Relaxed structures from a DFT study of IrCp(CO)2 adsorbed on Ir(211) precovered with 7.7 CO per nm²

They can include metastable forms and reference structures, such as a clean host or a free molecule. Learned potentials proposed many of the starting structures, and made any amorphous part.

A slab (C21H5Ir121O16), relaxed in rev-vdW-DF2 with the first 60 atoms held:
163
Lattice="13.643 0 0 -2.7286 13.3674 0 0 0 27.5" pbc="T T F"
Ir 6.822 0 6
Ir -0.273 1.337 6
Ir 6.276 2.674 6
Ir -0.819 4.01 6
Ir 5.73 5.347 6
Ir -1.364 6.684 6
Ir 5.184 8.02 6
Ir -1.91 9.357 6
Ir 4.639 10.694 6
Ir -2.456 12.031 6
Ir 2.183 0.446 6.788
Ir 8.732 1.782 6.788
Ir 1.637 3.119 6.788
Ir 8.186 4.456 6.788
Ir 1.091 5.792 6.788
Ir 7.64 7.129 6.788
Ir 0.546 8.466 6.788
Ir 7.094 9.803 6.788
Ir 0 11.139 6.788
Ir 6.549 12.476 6.788
Ir 11.187 0.891 7.575
Ir 4.093 2.228 7.575
Ir 10.642 3.565 7.575
Ir 3.547 4.901 7.575
Ir 10.096 6.238 7.575
Ir 3.002 7.575 7.575
Ir 9.55 8.912 7.575
Ir 2.456 10.248 7.575
Ir 9.004 11.585 7.575
Ir 1.91 12.922 7.575
Ir 0 0 8.363
Ir 6.549 1.337 8.363
Ir -0.546 2.674 8.363
Ir 6.003 4.01 8.363
Ir -1.091 5.347 8.363
Ir 5.457 6.684 8.363
Ir -1.637 8.02 8.363
Ir 4.912 9.357 8.363
Ir -2.183 10.694 8.363
Ir 4.366 12.031 8.363
Ir 9.004 0.446 9.151
Ir 1.91 1.782 9.151
Ir 8.459 3.119 9.151
Ir 1.364 4.456 9.151
Ir 7.913 5.792 9.151
Ir 0.819 7.129 9.151
Ir 7.367 8.466 9.151
Ir 0.273 9.803 9.151
Ir 6.822 11.139 9.151
Ir -0.273 12.476 9.151
Ir 4.366 0.891 9.938
Ir 10.914 2.228 9.938
Ir 3.82 3.565 9.938
Ir 10.369 4.901 9.938
Ir 3.274 6.238 9.938
Ir 9.823 7.575 9.938
Ir 2.729 8.912 9.938
Ir 9.277 10.248 9.938
Ir 2.183 11.585 9.938
Ir 8.732 12.922 9.938
Ir 13.358 1.322 10.688
Ir 6.262 2.668 10.714
Ir 12.806 4.003 10.699
Ir 5.725 5.346 10.706
Ir 12.256 6.696 10.693
Ir 5.164 8.02 10.718
Ir 11.717 9.36 10.708
Ir 4.63 10.695 10.717
Ir 11.173 12.022 10.707
Ir 4.084 13.364 10.715
Ir 1.071 5.797 11.447
Ir 2.171 0.424 11.471
Ir 8.72 1.78 11.503
Ir 1.611 3.102 11.457
Ir 8.172 4.455 11.499
Ir 7.62 7.132 11.502
Ir 0.528 8.477 11.479
Ir 7.074 9.795 11.506
Ir -0.021 11.134 11.519
Ir 6.533 12.479 11.513
Ir 11.191 0.892 12.299
Ir 4.099 2.22 12.306
Ir 10.628 3.561 12.302
Ir 3.566 4.901 12.293
Ir 10.068 6.237 12.305
Ir 3.002 7.566 12.319
Ir 9.533 8.916 12.303
Ir 2.443 10.25 12.309
Ir 8.98 11.568 12.301
Ir 1.903 12.9 12.304
Ir 12.538 5.37 13.041
Ir 11.435 10.691 13.044
Ir 13.628 0.012 13.064
Ir 6.536 1.33 13.054
Ir -0.529 2.675 13.108
Ir 5.978 4.011 13.055
Ir 5.426 6.679 13.063
Ir 11.993 7.999 13.066
Ir 4.888 9.348 13.056
Ir 4.343 12.034 13.059
Ir 1.883 1.749 13.748
Ir 1.336 4.456 13.715
Ir 0.773 7.128 13.764
Ir 8.982 0.466 13.967
Ir 8.399 3.105 13.961
Ir 7.841 5.788 13.956
Ir 7.302 8.466 13.968
Ir 0.188 9.759 13.987
Ir 6.749 11.129 13.965
Ir -0.368 12.475 13.992
Ir 4.369 0.885 14.585
Ir 3.663 3.532 14.566
Ir 3.117 6.175 14.607
Ir 9.847 7.584 14.603
Ir 2.732 8.899 14.593
Ir 9.355 10.267 14.608
Ir 2.186 11.577 14.608
Ir 8.744 12.924 14.604
Ir 11.049 2.241 14.658
Ir 10.352 4.892 14.68
Ir -0.611 4.27 15.439
C 7.591 2.954 15.621
C 7.108 5.676 15.649
C 8.455 0.376 15.745
C -0.303 9.489 15.749
C 6.011 10.995 15.658
C -0.958 12.583 15.74
C 6.881 8.406 15.77
C 12.233 2.579 16.293
C 4.588 1.058 16.418
C 2.554 3.406 16.448
C 3.139 8.702 16.391
C 9.861 10.388 16.395
C 9.957 4.648 16.481
C 2.111 5.731 16.531
C 9.912 7.549 16.464
C 2.369 11.551 16.462
C 8.642 12.945 16.466
C 1.415 4.386 16.571
O 7.089 2.871 16.658
C 3.806 4.1 16.651
C 3.527 5.544 16.681
O 6.675 5.607 16.719
O 5.548 10.915 16.712
H 2.39 2.377 16.768
C -0.929 5.528 16.765
O -1.298 12.68 16.841
O 8.156 0.319 16.858
H 1.597 6.618 16.901
O 6.668 8.375 16.905
O -0.573 9.326 16.861
H 4.699 3.677 17.112
H 4.211 6.255 17.144
O 12.422 2.095 17.354
O 3.414 8.591 17.514
O 10.237 10.475 17.485
O 4.723 1.178 17.564
H 0.974 4.229 17.573
O 9.702 4.458 17.593
O -1.045 6.327 17.592
O 9.905 7.526 17.621
O 2.486 11.541 17.612
O 8.51 12.915 17.613

A slab (C21H5Ir121O16), relaxed in rev-vdW-DF2 with the first 60 atoms held:
163
Lattice="13.643 0 0 -2.7286 13.3674 0 0 0 27.5" pbc="T T F"
Ir 6.822 0 6
Ir -0.273 1.337 6
Ir 6.276 2.674 6
Ir -0.819 4.01 6
Ir 5.73 5.347 6
Ir -1.364 6.684 6
Ir 5.184 8.02 6
Ir -1.91 9.357 6
Ir 4.639 10.694 6
Ir -2.456 12.031 6
Ir 2.183 0.446 6.788
Ir 8.732 1.782 6.788
Ir 1.637 3.119 6.788
Ir 8.186 4.456 6.788
Ir 1.091 5.792 6.788
Ir 7.64 7.129 6.788
Ir 0.546 8.466 6.788
Ir 7.094 9.803 6.788
Ir 0 11.139 6.788
Ir 6.549 12.476 6.788
Ir 11.187 0.891 7.575
Ir 4.093 2.228 7.575
Ir 10.642 3.565 7.575
Ir 3.547 4.901 7.575
Ir 10.096 6.238 7.575
Ir 3.002 7.575 7.575
Ir 9.55 8.912 7.575
Ir 2.456 10.248 7.575
Ir 9.004 11.585 7.575
Ir 1.91 12.922 7.575
Ir 0 0 8.363
Ir 6.549 1.337 8.363
Ir -0.546 2.674 8.363
Ir 6.003 4.01 8.363
Ir -1.091 5.347 8.363
Ir 5.457 6.684 8.363
Ir -1.637 8.02 8.363
Ir 4.912 9.357 8.363
Ir -2.183 10.694 8.363
Ir 4.366 12.031 8.363
Ir 9.004 0.446 9.151
Ir 1.91 1.782 9.151
Ir 8.459 3.119 9.151
Ir 1.364 4.456 9.151
Ir 7.913 5.792 9.151
Ir 0.819 7.129 9.151
Ir 7.367 8.466 9.151
Ir 0.273 9.803 9.151
Ir 6.822 11.139 9.151
Ir -0.273 12.476 9.151
Ir 4.366 0.891 9.938
Ir 10.914 2.228 9.938
Ir 3.82 3.565 9.938
Ir 10.369 4.901 9.938
Ir 3.274 6.238 9.938
Ir 9.823 7.575 9.938
Ir 2.729 8.912 9.938
Ir 9.277 10.248 9.938
Ir 2.183 11.585 9.938
Ir 8.732 12.922 9.938
Ir 13.349 1.333 10.707
Ir 6.252 2.678 10.703
Ir 12.812 4.012 10.714
Ir 5.721 5.354 10.714
Ir 12.273 6.685 10.714
Ir 5.172 8.022 10.716
Ir 11.723 9.348 10.712
Ir 4.626 10.683 10.706
Ir 11.177 12.021 10.705
Ir 4.084 13.347 10.682
Ir 2.168 0.438 11.472
Ir 8.703 1.781 11.481
Ir 1.621 3.121 11.476
Ir 8.159 4.461 11.504
Ir 1.074 5.783 11.518
Ir 7.622 7.131 11.511
Ir 0.531 8.462 11.516
Ir 7.073 9.809 11.516
Ir -0.023 11.134 11.508
Ir 6.536 12.466 11.48
Ir 11.192 0.884 12.292
Ir 4.1 2.234 12.262
Ir 10.63 3.564 12.299
Ir 3.538 4.923 12.288
Ir 10.088 6.236 12.305
Ir 2.987 7.58 12.308
Ir 9.526 8.902 12.306
Ir 2.436 10.262 12.32
Ir 9.001 11.576 12.293
Ir 1.894 12.902 12.289
Ir 12.531 5.328 13.049
Ir 11.429 10.678 13.041
Ir -0.001 0.02 13.052
Ir 6.543 1.31 13.065
Ir -0.543 2.655 13.077
Ir 6.006 3.993 13.1
Ir 5.436 6.679 13.051
Ir 11.989 8.014 13.058
Ir 4.882 9.365 13.06
Ir 4.37 12.046 13.053
Ir 8.972 0.449 13.776
Ir 1.924 1.766 13.762
Ir 8.422 3.099 13.821
Ir 1.332 4.386 13.983
Ir 7.856 5.779 13.976
Ir 0.753 7.091 13.972
Ir 7.293 8.473 13.976
Ir 0.208 9.803 13.969
Ir 6.76 11.178 13.976
Ir -0.377 12.471 13.964
Ir 4.317 0.874 14.553
Ir 10.832 2.205 14.614
Ir 3.817 3.547 14.597
Ir 10.404 4.892 14.598
Ir 3.309 6.234 14.604
Ir 9.844 7.577 14.608
Ir 2.727 8.91 14.605
Ir 9.315 10.256 14.601
Ir 2.276 11.66 14.597
Ir 8.81 12.949 14.588
Ir 6.292 2.434 15.487
C 0.847 3.95 15.722
C 7.276 5.779 15.728
C 0.213 6.885 15.73
C 6.548 8.512 15.672
C -0.428 9.727 15.704
C -0.987 12.605 15.697
C 6.486 11.376 15.791
C 10.599 2.039 16.449
C 4.658 3.422 16.387
C 10.919 4.829 16.387
C 3.553 6.307 16.449
C 2.701 9.098 16.447
C 9.538 10.291 16.45
C 9.313 13.094 16.375
C 9.997 7.507 16.462
C 3.38 12.11 16.563
C 1.935 12.272 16.628
C 4.413 0.373 16.674
O 6.082 8.571 16.727
H 3.925 11.188 16.745
C 7.492 3.118 16.759
O 0.569 3.655 16.804
O 6.919 5.854 16.825
O -0.085 6.756 16.838
O -0.808 9.691 16.796
O -1.316 12.697 16.802
O 6.391 11.489 16.942
C 3.991 13.366 16.852
H 7.773 0.123 17.097
C 5.722 1.004 17.052
H 1.27 11.562 17.127
H 3.511 0.739 17.173
O 4.417 3.646 17.521
O 11.294 4.802 17.48
O 9.652 13.208 17.473
O 10.424 1.908 17.584
O 3.718 6.382 17.59
O 10.087 7.467 17.614
O 2.657 9.223 17.601
O 9.684 10.321 17.596
O 8.117 3.425 17.68
H 5.756 1.607 17.966

A slab (C21H5Ir121O16), relaxed in rev-vdW-DF2 with the first 60 atoms held:
163
Lattice="13.643 0 0 -2.7286 13.3674 0 0 0 27.5" pbc="T T F"
Ir 6.822 0 6
Ir -0.273 1.337 6
Ir 6.276 2.674 6
Ir -0.819 4.01 6
Ir 5.73 5.347 6
Ir -1.364 6.684 6
Ir 5.184 8.02 6
Ir -1.91 9.357 6
Ir 4.639 10.694 6
Ir -2.456 12.031 6
Ir 2.183 0.446 6.788
Ir 8.732 1.782 6.788
Ir 1.637 3.119 6.788
Ir 8.186 4.456 6.788
Ir 1.091 5.792 6.788
Ir 7.64 7.129 6.788
Ir 0.546 8.466 6.788
Ir 7.094 9.803 6.788
Ir 0 11.139 6.788
Ir 6.549 12.476 6.788
Ir 11.187 0.891 7.575
Ir 4.093 2.228 7.575
Ir 10.642 3.565 7.575
Ir 3.547 4.901 7.575
Ir 10.096 6.238 7.575
Ir 3.002 7.575 7.575
Ir 9.55 8.912 7.575
Ir 2.456 10.248 7.575
Ir 9.004 11.585 7.575
Ir 1.91 12.922 7.575
Ir 0 0 8.363
Ir 6.549 1.337 8.363
Ir -0.546 2.674 8.363
Ir 6.003 4.01 8.363
Ir -1.091 5.347 8.363
Ir 5.457 6.684 8.363
Ir -1.637 8.02 8.363
Ir 4.912 9.357 8.363
Ir -2.183 10.694 8.363
Ir 4.366 12.031 8.363
Ir 9.004 0.446 9.151
Ir 1.91 1.782 9.151
Ir 8.459 3.119 9.151
Ir 1.364 4.456 9.151
Ir 7.913 5.792 9.151
Ir 0.819 7.129 9.151
Ir 7.367 8.466 9.151
Ir 0.273 9.803 9.151
Ir 6.822 11.139 9.151
Ir -0.273 12.476 9.151
Ir 4.366 0.891 9.938
Ir 10.914 2.228 9.938
Ir 3.82 3.565 9.938
Ir 10.369 4.901 9.938
Ir 3.274 6.238 9.938
Ir 9.823 7.575 9.938
Ir 2.729 8.912 9.938
Ir 9.277 10.248 9.938
Ir 2.183 11.585 9.938
Ir 8.732 12.922 9.938
Ir 13.355 1.332 10.713
Ir 6.265 2.664 10.68
Ir 12.805 4.007 10.721
Ir 5.713 5.354 10.703
Ir 12.27 6.683 10.716
Ir 5.175 8.03 10.702
Ir 11.724 9.355 10.715
Ir 4.624 10.688 10.708
Ir 11.179 12.024 10.709
Ir 4.079 13.361 10.695
Ir 2.162 0.441 11.502
Ir 8.708 1.78 11.466
Ir 1.616 3.113 11.497
Ir 8.152 4.461 11.485
Ir 1.077 5.792 11.503
Ir 7.613 7.139 11.507
Ir 0.527 8.455 11.511
Ir 7.075 9.812 11.515
Ir -0.017 11.133 11.504
Ir 6.531 12.465 11.473
Ir 11.189 0.887 12.291
Ir 4.085 2.227 12.276
Ir 10.642 3.564 12.301
Ir 3.527 4.894 12.288
Ir 10.091 6.239 12.31
Ir 3.004 7.591 12.286
Ir 9.533 8.916 12.304
Ir 2.434 10.24 12.301
Ir 8.995 11.58 12.303
Ir 1.91 12.909 12.278
Ir 4.891 9.362 13.048
Ir 10.892 13.355 13.04
Ir 6.539 1.341 13.093
Ir 13.074 2.663 13.066
Ir 6 3.987 13.081
Ir 12.537 5.342 13.061
Ir 5.452 6.674 13.075
Ir 11.987 8.008 13.053
Ir 11.441 10.687 13.056
Ir 4.35 12.052 13.065
Ir 8.95 0.46 13.755
Ir 8.415 3.103 13.784
Ir 7.885 5.789 13.828
Ir 1.852 1.753 13.95
Ir 1.328 4.428 13.965
Ir 0.813 7.105 13.96
Ir 7.301 8.467 13.983
Ir 0.207 9.775 13.964
Ir 6.741 11.184 13.983
Ir -0.316 12.463 13.951
Ir 4.372 0.909 14.544
Ir 10.776 2.199 14.634
Ir 3.862 3.517 14.593
Ir 10.332 4.888 14.596
Ir 3.307 6.232 14.614
Ir 9.839 7.571 14.598
Ir 2.792 8.922 14.607
Ir 9.283 10.259 14.608
Ir 2.223 11.589 14.594
Ir 8.786 12.95 14.596
Ir 5.805 5.183 15.485
C 0.523 4.273 15.631
C 6.685 8.534 15.723
C -0.449 9.621 15.688
C 6.108 11.455 15.705
C -0.85 12.342 15.721
C 1.433 1.694 15.75
C 0.457 7.015 15.784
C 10.299 1.998 16.414
C 10.581 4.811 16.44
C 4.171 6.078 16.407
C 10.238 7.64 16.416
C 3.067 8.984 16.448
C 2.377 11.819 16.426
C 9.317 13.183 16.364
C 4.798 1.544 16.547
C 9.325 10.338 16.468
C 4.342 2.952 16.664
O 0.023 4.173 16.666
C 7.106 5.843 16.663
H 6.867 0.658 16.781
C 6.238 1.547 16.798
O 6.317 8.645 16.813
O -0.847 9.528 16.768
O 5.72 11.659 16.775
O -1.143 12.277 16.835
O 1.246 1.674 16.891
O 0.29 6.966 16.924
H 4.177 0.78 17.044
C 6.661 2.813 17.096
C 5.531 3.745 17.093
H 3.393 3.148 17.183
H 7.677 3.09 17.372
O 9.695 13.344 17.445
O 9.929 1.85 17.501
O 7.825 6.101 17.531
O 3.886 6.284 17.536
O 10.54 7.688 17.53
O 10.759 4.772 17.582
O 3.246 9.055 17.587
O 9.331 10.38 17.624
O 2.471 11.962 17.574
H 5.399 4.363 17.989

A slab (C21H5Ir121O16), relaxed in rev-vdW-DF2 with the first 60 atoms held:
163
Lattice="13.643 0 0 -2.7286 13.3674 0 0 0 27.5" pbc="T T F"
Ir 6.822 0 6
Ir -0.273 1.337 6
Ir 6.276 2.674 6
Ir -0.819 4.01 6
Ir 5.73 5.347 6
Ir -1.364 6.684 6
Ir 5.184 8.02 6
Ir -1.91 9.357 6
Ir 4.639 10.694 6
Ir -2.456 12.031 6
Ir 2.183 0.446 6.788
Ir 8.732 1.782 6.788
Ir 1.637 3.119 6.788
Ir 8.186 4.456 6.788
Ir 1.091 5.792 6.788
Ir 7.64 7.129 6.788
Ir 0.546 8.466 6.788
Ir 7.094 9.803 6.788
Ir 0 11.139 6.788
Ir 6.549 12.476 6.788
Ir 11.187 0.891 7.575
Ir 4.093 2.228 7.575
Ir 10.642 3.565 7.575
Ir 3.547 4.901 7.575
Ir 10.096 6.238 7.575
Ir 3.002 7.575 7.575
Ir 9.55 8.912 7.575
Ir 2.456 10.248 7.575
Ir 9.004 11.585 7.575
Ir 1.91 12.922 7.575
Ir 0 0 8.363
Ir 6.549 1.337 8.363
Ir -0.546 2.674 8.363
Ir 6.003 4.01 8.363
Ir -1.091 5.347 8.363
Ir 5.457 6.684 8.363
Ir -1.637 8.02 8.363
Ir 4.912 9.357 8.363
Ir -2.183 10.694 8.363
Ir 4.366 12.031 8.363
Ir 9.004 0.446 9.151
Ir 1.91 1.782 9.151
Ir 8.459 3.119 9.151
Ir 1.364 4.456 9.151
Ir 7.913 5.792 9.151
Ir 0.819 7.129 9.151
Ir 7.367 8.466 9.151
Ir 0.273 9.803 9.151
Ir 6.822 11.139 9.151
Ir -0.273 12.476 9.151
Ir 4.366 0.891 9.938
Ir 10.914 2.228 9.938
Ir 3.82 3.565 9.938
Ir 10.369 4.901 9.938
Ir 3.274 6.238 9.938
Ir 9.823 7.575 9.938
Ir 2.729 8.912 9.938
Ir 9.277 10.248 9.938
Ir 2.183 11.585 9.938
Ir 8.732 12.922 9.938
Ir 13.355 1.336 10.714
Ir 6.252 2.684 10.709
Ir 12.815 4.006 10.71
Ir 5.719 5.348 10.715
Ir 12.266 6.684 10.707
Ir 5.169 8.017 10.716
Ir 11.718 9.355 10.707
Ir 4.627 10.688 10.704
Ir 11.18 12.028 10.71
Ir 4.08 13.349 10.673
Ir 2.164 0.448 11.504
Ir 8.703 1.781 11.471
Ir 1.619 3.126 11.512
Ir 8.161 4.459 11.506
Ir 1.083 5.787 11.48
Ir 7.617 7.131 11.508
Ir 0.536 8.471 11.478
Ir 7.073 9.807 11.515
Ir -0.021 11.129 11.51
Ir 6.539 12.467 11.477
Ir 11.19 0.884 12.29
Ir 4.059 2.25 12.297
Ir 10.633 3.566 12.296
Ir 3.542 4.898 12.313
Ir 10.089 6.237 12.307
Ir 3.005 7.593 12.301
Ir 9.528 8.901 12.302
Ir 2.44 10.283 12.323
Ir 9.002 11.577 12.296
Ir 1.886 12.916 12.285
Ir 13.631 0.005 13.035
Ir 6.54 1.306 13.02
Ir 5.444 6.667 13.048
Ir 11.43 10.662 13.04
Ir 4.371 12.05 13.047
Ir 13.074 2.683 13.06
Ir 12.539 5.358 13.065
Ir 12.005 8.004 13.073
Ir 4.889 9.369 13.057
Ir 6.013 3.97 13.166
Ir 8.971 0.451 13.766
Ir 8.43 3.084 13.817
Ir 0.798 7.131 13.757
Ir -0.36 12.431 13.949
Ir 1.848 1.779 13.975
Ir 1.292 4.491 13.98
Ir 7.859 5.779 13.978
Ir 7.295 8.475 13.975
Ir 0.206 9.754 13.984
Ir 6.758 11.179 13.973
Ir 4.318 0.873 14.542
Ir 10.822 2.201 14.622
Ir 10.393 4.887 14.595
Ir 3.301 6.277 14.6
Ir 9.848 7.577 14.602
Ir 2.731 8.915 14.596
Ir 9.309 10.254 14.601
Ir 2.289 11.691 14.605
Ir 8.813 12.949 14.592
Ir 3.845 3.561 14.69
Ir 6.36 2.301 15.43
C 1.166 1.759 15.693
C 0.712 4.712 15.727
C 7.228 5.802 15.712
C 6.593 8.56 15.687
C -0.323 9.343 15.71
C -0.973 12.223 15.676
C 6.449 11.449 15.776
C 10.473 1.99 16.433
C 10.81 4.792 16.408
C 3.611 6.445 16.43
C 2.823 9.268 16.414
C 3.367 12.378 16.42
C 9.297 13.084 16.383
C 3.647 3.572 16.533
C 10.026 7.511 16.456
C 9.495 10.278 16.454
C 1.938 12.396 16.619
C 6.618 0.38 16.722
C 4.268 0.465 16.68
H 3.993 11.541 16.717
O 0.781 1.781 16.783
C 7.324 3.164 16.79
O 0.39 4.878 16.824
O 6.83 5.893 16.793
O 6.16 8.655 16.753
O -0.628 9.07 16.792
O -1.326 12.083 16.769
O 6.321 11.621 16.916
C 5.498 1.201 17.101
H 7.608 0.466 17.172
H 3.319 0.73 17.154
H 1.376 11.623 17.152
O 10.201 1.825 17.545
O 11.108 4.745 17.524
O 9.624 13.184 17.487
O 3.833 6.553 17.559
O 10.134 7.477 17.606
O 2.886 9.468 17.556
O 9.613 10.3 17.604
O 3.498 3.539 17.682
O 7.889 3.509 17.737
H 5.484 1.849 17.981

A slab (C21H5Ir121O16), relaxed in rev-vdW-DF2 with the first 60 atoms held:
163
Lattice="13.643 0 0 -2.7286 13.3674 0 0 0 27.5" pbc="T T F"
Ir 6.822 0 6
Ir -0.273 1.337 6
Ir 6.276 2.674 6
Ir -0.819 4.01 6
Ir 5.73 5.347 6
Ir -1.364 6.684 6
Ir 5.184 8.02 6
Ir -1.91 9.357 6
Ir 4.639 10.694 6
Ir -2.456 12.031 6
Ir 2.183 0.446 6.788
Ir 8.732 1.782 6.788
Ir 1.637 3.119 6.788
Ir 8.186 4.456 6.788
Ir 1.091 5.792 6.788
Ir 7.64 7.129 6.788
Ir 0.546 8.466 6.788
Ir 7.094 9.803 6.788
Ir 0 11.139 6.788
Ir 6.549 12.476 6.788
Ir 11.187 0.891 7.575
Ir 4.093 2.228 7.575
Ir 10.642 3.565 7.575
Ir 3.547 4.901 7.575
Ir 10.096 6.238 7.575
Ir 3.002 7.575 7.575
Ir 9.55 8.912 7.575
Ir 2.456 10.248 7.575
Ir 9.004 11.585 7.575
Ir 1.91 12.922 7.575
Ir 0 0 8.363
Ir 6.549 1.337 8.363
Ir -0.546 2.674 8.363
Ir 6.003 4.01 8.363
Ir -1.091 5.347 8.363
Ir 5.457 6.684 8.363
Ir -1.637 8.02 8.363
Ir 4.912 9.357 8.363
Ir -2.183 10.694 8.363
Ir 4.366 12.031 8.363
Ir 9.004 0.446 9.151
Ir 1.91 1.782 9.151
Ir 8.459 3.119 9.151
Ir 1.364 4.456 9.151
Ir 7.913 5.792 9.151
Ir 0.819 7.129 9.151
Ir 7.367 8.466 9.151
Ir 0.273 9.803 9.151
Ir 6.822 11.139 9.151
Ir -0.273 12.476 9.151
Ir 4.366 0.891 9.938
Ir 10.914 2.228 9.938
Ir 3.82 3.565 9.938
Ir 10.369 4.901 9.938
Ir 3.274 6.238 9.938
Ir 9.823 7.575 9.938
Ir 2.729 8.912 9.938
Ir 9.277 10.248 9.938
Ir 2.183 11.585 9.938
Ir 8.732 12.922 9.938
Ir 13.347 1.334 10.705
Ir 6.251 2.673 10.712
Ir 12.801 4.011 10.714
Ir 5.716 5.349 10.715
Ir 12.266 6.682 10.712
Ir 5.16 8.017 10.723
Ir 11.71 9.35 10.715
Ir 4.624 10.687 10.714
Ir 11.172 12.026 10.702
Ir 4.068 13.36 10.711
Ir 2.165 0.444 11.467
Ir 8.714 1.78 11.464
Ir 1.615 3.127 11.476
Ir 8.163 4.463 11.482
Ir 1.076 5.781 11.496
Ir 7.625 7.12 11.498
Ir 0.527 8.468 11.496
Ir 7.075 9.805 11.498
Ir -0.018 11.121 11.479
Ir 6.529 12.462 11.476
Ir 11.193 0.885 12.287
Ir 4.102 2.236 12.294
Ir 10.638 3.573 12.293
Ir 3.539 4.901 12.3
Ir 10.094 6.235 12.306
Ir 3.002 7.578 12.309
Ir 9.54 8.911 12.3
Ir 2.446 10.246 12.301
Ir 8.999 11.59 12.294
Ir 1.915 12.918 12.293
Ir 0.016 0.005 13.082
Ir 6.551 1.337 13.108
Ir 13.085 2.66 13.075
Ir 6.001 3.995 13.076
Ir 12.542 5.351 13.079
Ir 5.448 6.693 13.095
Ir 12.001 8.011 13.081
Ir 4.909 9.344 13.095
Ir 11.449 10.703 13.073
Ir 4.358 12.047 13.075
Ir 8.959 0.45 13.761
Ir 1.873 1.761 13.761
Ir 8.42 3.093 13.767
Ir 0.785 7.123 13.781
Ir 7.341 8.461 13.789
Ir -0.318 12.483 13.762
Ir 1.274 4.425 13.989
Ir 7.837 5.776 13.992
Ir 0.182 9.794 13.992
Ir 6.75 11.136 13.971
Ir 4.23 0.865 14.626
Ir 10.779 2.194 14.627
Ir 3.852 3.561 14.589
Ir 10.383 4.886 14.591
Ir 3.22 6.23 14.61
Ir 9.825 7.586 14.597
Ir 2.69 8.903 14.608
Ir 9.265 10.243 14.6
Ir 2.211 11.604 14.589
Ir 8.817 12.953 14.592
C 0.704 4.171 15.73
C -0.415 9.76 15.741
C 6.215 11.196 15.738
C 7.386 5.537 15.765
C 9.704 13.347 16.179
C 3.723 0.783 16.415
C 10.357 1.989 16.427
C 4.412 3.562 16.363
C 10.775 4.837 16.412
C 10.182 7.657 16.418
C 9.438 10.478 16.435
C 2.71 11.868 16.364
C 3.099 6.13 16.458
C 2.658 8.987 16.464
O 0.368 4.009 16.824
O -0.773 9.746 16.839
O 5.901 11.252 16.849
O 7.154 5.372 16.886
O 13.072 0.239 17.108
H 5.114 8.037 17.209
H 7.69 8.766 17.345
O 4.815 3.571 17.449
O 3.075 12.045 17.448
O 3.351 0.72 17.507
O 10.051 1.838 17.531
O 11.053 4.819 17.535
O 10.444 7.722 17.545
O 2.972 6.051 17.608
O 2.619 9.031 17.622
O 9.561 10.603 17.582
C 5.776 7.861 18.052
C 7.143 8.246 18.124
C 5.437 7.226 19.297
C 7.662 7.831 19.398
H 4.465 6.816 19.552
H 8.683 7.978 19.742
Ir 6.018 9.348 19.765
C 6.617 7.166 20.11
C 6.904 10.969 20.052
O 7.467 11.967 20.196
C 4.411 10.082 20.373
O 3.405 10.518 20.735
H 6.692 6.724 21.099
